We ran MEAM (force field) on tetragonal Mn4Co3Ni (P4/mmm) and found that its cell volume per atom is 11.4 Å^3/atom.

We ran HSE06 on orthorhombic ordered Cd0.6Hg0.4Se (Imm2) and found that its cell volume per atom is 29.2 Å^3/atom.

We ran HSE06 on monoclinic BaNiSiGe (Pm) and found that its cell volume per atom is 20.9 Å^3/atom.

When monoclinic SnGe2Te6 (C2/c) is calculated with r2SCAN, the cell volume per atom is 34.1 Å^3/atom.

When rhombohedral Au9In3BiSb2 (R3) is calculated with SevenNet-l3i5 (machine-learned potential), the cell volume per atom is 23.1 Å^3/atom.

We ran r2SCAN+SOC on monoclinic TiTa2Nb2 (C2/m) and found that its cell volume per atom is 17.8 Å^3/atom.

We ran PBEsol on β1-Ni3Si and found that its cell volume per atom is 10.4 Å^3/atom.

When orthorhombic Zr5Ta3Rh (Imm2) is calculated with PBEsol, the cell volume per atom is 19.3 Å^3/atom.